We ran DFT-r2SCAN on the iron sulfide FeS in #194 and found that its density of states within about 0.2 eV of the Fermi level is 0.808 states/eV per atom.